{"compound": "trigonal ordered In₀.₅Al₁.₅BP₃", "space_group": "P3m1", "system": "silicon-for-aluminum substitution (site 1 of 3), 1 in 9", "method": "HSE06", "remark": "doubtful", "net spin magnetization integrated over the cell [Bohr magnetons]": 0.500, "highest spin moment of any atom [Bohr magnetons]": 0.017}
{"compound": "hexagonal Mg₁₄CrGa", "space_group": "P-6m2", "system": "neutral magnesium vacancy (next to 2 Ga and 10 Mg), 32-atom cell", "method": "LDA", "remark": "doubtful", "net spin magnetization integrated over the cell [Bohr magnetons]": 7.783}
{"compound": "tetragonal CsGdTe₄", "space_group": "P4/nbm", "system": "neutral gadolinium vacancy, 24-atom cell", "method": "PBEsol+SOC", "remark": "doubtful", "net spin magnetization integrated over the cell [Bohr magnetons]": 20.75, "highest spin moment of any atom [Bohr magnetons]": 6.737, "largest orbital moment magnitude on any atom [Bohr magnetons]": 0.060}
{"compound": "tetragonal AlBAs₂", "space_group": "P-4m2", "system": "carbon-for-boron substitution, 1 in 8", "method": "AM05", "remark": "doubtful", "net spin magnetization integrated over the cell [Bohr magnetons]": 0.104, "highest spin moment of any atom [Bohr magnetons]": 0.011}
{"compound": "rhombohedral Ni₂PbPtO₆", "space_group": "R3", "system": "aluminum-for-lead substitution, 1 in 4", "method": "HISS", "net spin magnetization integrated over the cell [Bohr magnetons]": 1, "highest spin moment of any atom [Bohr magnetons]": 1.751}
{"compound": "trigonal LaCrP₂O₈", "space_group": "P-3", "system": "neutral oxygen vacancy (3-fold site), 36-atom cell", "method": "r2SCAN+rVV10", "net spin magnetization integrated over the cell [Bohr magnetons]": 9, "highest spin moment of any atom [Bohr magnetons]": 2.556}
{"compound": "monoclinic ordered Cd₀.₅Zn₀.₅S₀.₈Se₀.₂", "space_group": "Cm", "system": "neutral zinc vacancy (site 5 of 5), 40-atom cell", "method": "r²SCAN", "remark": "doubtful: the moment doesn't fit the electron count, so bands are partly filled on this k-mesh", "net spin magnetization integrated over the cell [Bohr magnetons]": 1.182, "highest spin moment of any atom [Bohr magnetons]": 0.236}
{"compound": "orthorhombic ordered Ga₀.₁₂₅Al₀.₈₇₅N", "space_group": "Fmm2", "system": "neutral nitrogen vacancy (site 2 of 5), 64-atom cell", "method": "r²SCAN", "net spin magnetization integrated over the cell [Bohr magnetons]": 1, "highest spin moment of any atom [Bohr magnetons]": 0.087}
{"compound": "γ-Si3N4", "space_group": "Fd-3m", "system": "Rh substituting for Si (4-fold site), 4.17% Rh", "method": "PBEsol+SOC", "net spin magnetization integrated over the cell [Bohr magnetons]": 0.998, "highest spin moment of any atom [Bohr magnetons]": 0.551, "largest orbital moment magnitude on any atom [Bohr magnetons]": 0.037}
{"compound": "Ruddlesden-Popper Ba₂ZrO₄", "space_group": "I4/mmm", "system": "gold-for-zirconium substitution, 1 in 5", "method": "r²SCAN", "net spin magnetization integrated over the cell [Bohr magnetons]": 1, "highest spin moment of any atom [Bohr magnetons]": 0.420}
{"compound": "CdZn3O4", "space_group": "Pm", "system": "neutral Zn vacancy (site 2 of 6), 32-atom cell", "method": "r2SCAN+D3(BJ)", "remark": "doubtful: the moment doesn't fit the electron count, so bands are partly filled on this k-mesh", "net spin magnetization integrated over the cell [Bohr magnetons]": 1.821, "highest spin moment of any atom [Bohr magnetons]": 0.395}
{"compound": "tetragonal CdAs₂", "space_group": "I4₁22", "system": "tungsten-for-cadmium substitution, 1 in 8", "method": "r2SCAN+rVV10", "net spin magnetization integrated over the cell [Bohr magnetons]": 1.931, "highest spin moment of any atom [Bohr magnetons]": 1.169}